1. Ta₅Ga₂Sn [Fmmm], (100) slab: r2SCAN meta-GGA work function 4.45 eV
2. Nd3Cu4Ge4 [Immm], (121) surface: r2SCAN meta-GGA work function 3.77 eV
3. Sr₃Nb₂O₇ [I4/mmm], (101) slab: r2SCAN meta-GGA work function 2.12 eV
4. O3-NaTiO₂, (101̄7) slab: DFT-LDA work function 2.03 eV
5. Ni6RuZn [Fm-3m], (110) surface: r2SCAN meta-GGA work function 4.49 eV
6. PrNiSn₃ [Cmmm], (111) slab, spin polarisation off: r2SCAN meta-GGA work function 3.86 eV
7. ordered Mg₀.₅Zn₀.₅Pd [I4/mmm], (112) slab: r2SCAN meta-GGA work function 4.34 eV
8. Er₂NiRhAs₂ [P6̄m2], (112̄8) slab, spin polarisation off: r2SCAN+rVV10 work function 3.99 eV
9. Co₅Ni₂ [C2/m], (112) slab: r2SCAN meta-GGA work function 4.98 eV
10. TiPt₂Cd [P4/mmm], (001) slab: r2SCAN meta-GGA work function 4.13 eV
11. ThHf2ZrN4 [R-3m], (01-18) surface: r2SCAN meta-GGA work function 2.22 eV
12. LaReBeB₃ [Cmmm], (131) slab: r2SCAN meta-GGA work function 3.50 eV
13. Ir3PdSi2 [P-4m2], (111) surface: r2SCAN meta-GGA work function 5.15 eV
14. Ti₃Si₂N₆ [R3̄m], (0001) slab: r2SCAN meta-GGA work function 5.11 eV
15. La3IrC4 [C2/m], (111) surface: r2SCAN+rVV10 work function 2.80 eV
16. Pd₄AgHg₃ [P4/mmm], (113) slab: r2SCAN meta-GGA work function 4.47 eV